Calculated properties

wurtzite-type GaN with boron substituted on 16.7% of the cation sites, (0001) layer under equibiaxial strain of -1%, one Ga$_{40}$B$_8$N$_{48}$ special quasi-random cell, domain-wall-free polarity inversion through the h-BN-like layered structure | DFT (LDA) (remark: the same calculation in r2SCAN+rVV10 missed its lab check; real films switch at far lower fields) | intrinsic coercive field from the path's steepest slope (forward) 43.6 MV/cm | intrinsic coercive field from the path's steepest slope (backward) 42.3 MV/cm
reaction Ru(C2H5)(Cp)* → Ru(C2H5)* + (Cp)* on Ru(10-15) | harmonic transition-state theory on optB88-vdW//rev-vdW-DF2 (remark: the same calculation in rev-vdW-DF2 missed its lab check on barriers) | log10 of the forward rate constant in s⁻¹ (200 °C) 11.0 | log10 of the forward rate constant in s⁻¹ (300 °C) 11.4 | log10 of the forward rate constant in s⁻¹ (400 °C) 11.6 | log10 of the backward rate constant in s⁻¹ (300 °C, per site at unit coverages) 7.8
Si(100)-(2×1), with one OH and one H on each dimer, and every OH on the same side of the row, reaction O-H* + Hf(NEtMe)4 → O-Hf(NEtMe)3* + HNEtMe (first ligand exchange), 1.18 nm² cell | RPBE//r2SCAN+rVV10 (remark: not checked against measurements; crowded by its periodic images) | adsorption energy before reaction (negative if bound) 0.87 eV
NiAl(110) bearing 6.5 Cl per nm² on the terrace, etch step *NiCl + *Cl → NiCl2(g) (the Ni is an adatom, and takes Cl from the terrace), surface area of 0.92 nm² per cell | r2SCAN+rVV10 (remark: not checked against measurements; the open-shell product is less sure) | reaction energy (to the separated products) 2.73 eV
gaseous C7F8, name: octafluorotoluene | ωB97M-V//ωB97X-D3(BJ) | change in the cation's energy on relaxing from the neutral's geometry -0.35 eV
amorphous In-Ga-Zn-O (In:Ga:Zn = 3:1:2), O atom (bonded to 2 In and 2 Zn; 3.95 Å from the defect) at interstitial H (charge +1; as a hydroxyl; nearest metals In at 2.6 Å, In at 2.7 Å, Ga at 2.9 Å, In at 3.0 Å and Ga at 3.1 Å) | LAK on r2SCAN geometries (remark: such values missed their lab check; a learned potential made the glass) | quadrupole coupling C_Q of ¹⁷O -2.74 MHz
GeSi$_3$ in P-4m2, Ta in an interstitial position, ordered alloy, at the chemical-potential limit that minimizes the defect formation energy, μ_Ta = -1.38 eV referenced to the element | r2SCAN with HSE06 band edges (remark: a lower state may be missing; not checked against measurements) | formation energy with Fermi level at valence band top (charge +1) 4.02 eV | formation energy with Fermi level at valence band top (charge 0) 4.53 eV | formation energy with Fermi level at valence band top (charge -1) 5.53 eV | formation energy with Fermi level in mid gap 4.48 eV
ZnO:Mg (58.3 cat%), layered hexagonal structure with the layers fixed flat, stress-free, Mg$_{28}$Zn$_{20}$O$_{48}$ SQS supercell, one configuration | DFT (LDA) (remark: not checked against measurements) | energy relative to the wurtzite phase -12.4 meV per formula unit
gaseous ZrCpMe3⁻, doublet, anion of: (cyclopentadienyl)trimethylzirconium | ωB97X-D3(BJ) | zero-point energy 5.029 eV
reactant complex of the gas-phase reaction CH3CH2SH + Si(OH)3(Si(OH)3) → SiH(OH)3 + Si(OH)3(SCH2CH3), singlet; second reactant: a molecular model of an oxygen vacancy, which is an Si-Si bond; surface modeled: silica | ωB97X-D3(BJ) | H-S distance (bond that the reaction breaks) 1.34 Å | H-S Mayer bond order (bond that the reaction breaks) 0.96 | Si-Si distance (bond that the reaction breaks) 2.32 Å | Si-Si Mayer bond order (bond that the reaction breaks) 0.88 | H-Si distance (bond that the reaction forms) 3.29 Å | H-Si Mayer bond order (bond that the reaction forms) 0.00
a free-standing (100) film of 7 cation layers cut from antipolar orthorhombic (Pbca) HfO2, indexed on a 10.0 × 5.2 × 5.0 Å cell, bare | r2SCAN+rVV10 (remark: not checked against measurements) | effective coordination number in cation layer 1 (counted from the face with the higher vacuum level) 5.4 | effective coordination number in cation layer 2 (counted from the face with the higher vacuum level) 6.8 | effective coordination number in cation layer 3 (counted from the face with the higher vacuum level) 6.9 | effective coordination number in cation layer 4 (counted from the face with the higher vacuum level) 6.9 | effective coordination number in cation layer 5 (counted from the face with the higher vacuum level) 6.9 | effective coordination number in cation layer 6 (counted from the face with the higher vacuum level) 6.9
CF$_3$CO⁻ formation through loss of neutral CF$_3$ in DEA to gaseous (CF$_3$)$_2$CO, parent molecule: hexafluoroacetone | CCSD(T)//ωB97X-D3(BJ) (remark: not checked against measurements) | thermochemical threshold energy at 0 K 1.96 eV
CHCCCH$_2$CHC on the (211) surface of rhodium | optB88-vdW//rev-vdW-DF2 (remark: the same calculation in rev-vdW-DF2 missed its lab check) | formation energy (against CH4(g) and H2(g)) 5.60 eV
overlayer of Al$_2$O$_3$ on (001)-oriented In$_{0.5}$Ga$_{0.5}$As terminated by cations, O atom (bonded to 3 Al at 1.76 to 1.90 Å; 4.1 Å from the defect's centre; 2.8 Å into the amorphous Al2O3 from the interface) at an O vacancy (charge 0; 5.8 Å into the amorphous Al2O3 from the interface) in a stack | HSE06 ΔSCF (remark: atoms' shifts narrowly missed their lab check; one small model of the interface; the alloy is an ordered stand-in) | core-level O 1s binding-energy shift (relative to the same atom without the defect) 0.05 eV
InGaZnO$_4$ in the amorphous phase, O atom (neighbours Ga at 1.85 Å (which has 4 O), Ga at 1.89 Å (4 O), In at 2.15 Å (6 O); 2.51 Å from the defect) at an O vacancy (charge +2; the missing O was bonded to 2 Ga and 1 Zn; nearest metals Zn at 1.6 Å, Ga at 2.3 Å, Ga at 2.3 Å, Ga at 2.6 Å and Ga at 3.2 Å), 1 eV broadening, energies calibrated against the measured ZnO peak | LAK with a full core hole on r2SCAN geometries (remark: not checked against measurements; a learned potential made the glass) | peak cross-section of the O K-edge absorption (1st of 2 peaks) 1.44 Mb | peak cross-section of the O K-edge absorption (2nd of 2 peaks) 0.71 Mb
gas-phase dissociation P(iPr)Cl2⁻ → PCl2 + iPr⁻ | ωB97M-V//ωB97X-D3(BJ) (remark: not checked against measurements) | dissociation energy at 0 K 4.02 eV
oxygen vacancy near the a-SiO$_2$/a-InGaZnO$_4$ interface, z = 1.6 Å into amorphous SiO$_2$, with z = 0 at interface 1 | hybrid DFT (HSE06) (remark: one site in one model; shallow levels aren't counted) | stable charge across the gap of amorphous InGaZnO4 2 e
aqueous conversion of [Cu(CH5N)(H2O)5]²⁺ (octahedral, doublet, ligand bound by 1 amine N) to [Cu(CH5N)(H2O)4]²⁺ (square pyramidal, doublet, ligand bound by 1 amine N), balanced by liquid water; ligand, in any protonation state: methylamine | PBE0-D3(BJ)/SMD//B3LYP-D4 with no outer waters (remark: not checked against measurements) | standard Gibbs energy change at 25 °C 1.6 kJ/mol
HfSiO$_4$ in I4$_1$/amd, Mg in an interstitial position, under the most favourable growth conditions for the dopant, Δμ_Mg = -1.48 eV relative to the elemental phase | r2SCAN with HSE06 band edges (remark: a lower state may be missing; not checked against measurements) | formation energy with Fermi level at valence band top (charge +2) -5.28 eV | formation energy with Fermi level at valence band top (charge +1) 0.67 eV | formation energy with Fermi level at valence band top (charge 0) 5.35 eV | formation energy with Fermi level in mid gap 1.97 eV
amorphous In-Ga-Zn-O (In:Ga:Zn = 2:1:2), O atom (bonded to 4 Zn; 3.86 Å from the defect) at interstitial H (charge -1; as a hydroxyl; nearest metals Zn at 2.4 Å, In at 2.5 Å, Zn at 2.7 Å, Zn at 2.7 Å and In at 2.9 Å) | HSE06 on r2SCAN geometries (remark: such values missed their lab check; a learned potential made the glass; metals trap two of the electrons, and in HSE06 such forms are almost never as stable as charge +1; includes a lasting rearrangement of the glass) | quadrupole coupling C_Q of ¹⁷O 3.09 MHz
dissociative electron attachment to gas-phase SnClBr yielding Br⁻ and SnCl | r2SCAN-D4//ωB97X-D3(BJ) (remark: not checked against measurements) | thermochemical threshold energy at 0 K 0.13 eV
the aqueous equilibrium [Ta(H3SiO4)(OH)4(H2O)] ⇌ [TaO(H3SiO4)(OH)3(H2O)]⁻ + H⁺, ligand, in any protonation state: silicate | ωB97M-V/SMD//B3LYP-D4 with 12 explicit outer waters plus a DLPNO-CCSD(T) correction found without them (remark: the same calculation in ωB97M-V/SMD missed its lab check; the method's mean absolute error on like measurements is 1.9 log units) | pKa at 25 °C 4.1
InMe3 adsorbed on a free sheet of graphene, molecularly adsorbed at 0.77 per nm² | r2SCAN+rVV10 (remark: not checked against measurements) | adsorption energy (negative if bound) -0.57 eV
bixbyite In$_2$O$_3$, substitutional Fe on the In site, lowest-energy structure taken separately for each charge | hybrid DFT (HSE06) (remark: not checked against measurements) | relaxation volume (charge +2, Fermi level at the valence band top) -8.7 Å³ | relaxation volume (charge +2, Fermi level at the conduction band bottom) 3.2 Å³